Simulation summary

With DD-PBE0 on HSE06 geometries, we obtain for C on O's site next to Y on Al's site in alpha-Al2O3 (R-3c) (charge -1, spin 1/2, about C1 symmetry, nucleus: Y with 5 O at 2.07 to 2.29 Å and 1 C at 2.20 Å, part of the defect, 2.2 Å from the atom with the most spin) (remark: the isotropic part lacks core polarization) a ⁸⁹Y isotropic hyperfine coupling constant of -94.2 MHz and an axial component b of the ⁸⁹Y hyperfine tensor (where A∥ = a + 2b) of -10.9 MHz.
Calculations on interstitial Ta in diamond cubic Si (Fd-3m) (charge +2, 3 unpaired electrons, no free-carrier scattering, 1e20 defects/cm³) with PBEsol (partly with r2SCAN force constants) + T-matrix and Boltzmann transport (remark: the same calculation in r2SCAN missed its lab check on dopants that give free carriers; leaves out scattering by the defect's spin or reorientation) yield a κ_ph at 300 K for a 20 nm phonon-boundary scattering length of 9.53 W/m·K, a κ_ph at 300 K for a 100 nm phonon-boundary scattering length of 15.2 W/m·K and a κ_ph at 300 K for a 1000 nm phonon-boundary scattering length of 21.1 W/m·K.
With r2SCAN+rVV10, we obtain for the reaction SiH3* → SiH2* + H* (further dissociation; following SiH3(NiPr2) → SiH3* + NiPr2*; the grafted Si is bonded to one Ge of the surface) on bare Ge(100), with buckled dimers (p(2×2)) (1.28 nm² cell) (remark: not checked against measurements; a lower path may exist; a spin crossing wasn't calculated; a structure isn't fully relaxed) an energy barrier of 1.36 eV.
With r2SCAN+rVV10, we obtain for the band of the symmetric Si-C stretch of CH3 bonded to Ru and Si (one mode per cell) at the reacting site before the step Cl* + SiMe3* → SiMe3Cl (earlier: SiMe3Cl dissociates at its bond to Cl) on clean Ru(0001) (1.0 nm² cell) a d_avg of the bonds involved in the stretching mode of 1.923 Å and a Cartesian IFC between the bonded atoms in the bond direction of 9.4 eV/Å².
Calculations on loss of SiH3 from adsorbed Si3H8, giving SiH3SiH2* and SiH3*, on Si-terminated Mo3Si(110) already carrying 3.0 CO per nm² (1.35 nm² cell) with r2SCAN+rVV10//rev-vdW-DF2 (remark: the same calculation in rev-vdW-DF2 missed its lab check on clean surfaces' barriers; it may split as it lands) yield an intrinsic activation energy of the surface step, from the adsorbed reactant of 0.46 eV.
With HSE06 on r2SCAN geometries, we obtain for an O atom (bonded to 2 In and 2 Zn; 3.86 Å from the defect) at interstitial H (charge +1; as a hydroxyl; nearest metals Zn at 2.4 Å, Ga at 2.4 Å, Zn at 2.6 Å, In at 2.7 Å and Ga at 3.3 Å) in In-Ga-Zn oxide (amorphous, 1:1:4 metal atomic ratio) (remark: such values missed their lab check; a learned potential made the glass; includes a lasting rearrangement of the glass) an electric quadrupole coupling constant C_Q of the O-17 nucleus of -1.76 MHz.
Calculations on a near-interfacial V_Si center in a Si4O5N2-on-Si(001) stack (1.0 Å into the Si from interface 1) with DFT-HSE06 (remark: one site in one model; shallow levels aren't counted) yield a thermodynamically stable charge state with the Fermi level at the Si valence band maximum of 1 e and an equilibrium defect charge for the Fermi level at E_C of Si of 0.00 e.
With rev-vdW-DF2, we obtain for an ordered monolayer of the silanetriol C11H26O3Si (O-H* + R-Si(OH)3 → O-Si(OH)2R* + H2O, R = undecyl) on 4H-SiC(0001), with one OH on each top Si atom (4.88 molecules per nm², 2 per cell) (remark: not checked against measurements; on the hexagonally stacked one of this polytype's two terraces; the silanes aren't cross-linked) a reaction energy per molecule relative to the uncoated surface and gas-phase molecules (negative = favorable) of -0.68 eV and an energy change per unit area on reaction of the gas with the uncoated surface (negative if energy is released) of -3.3 eV/nm².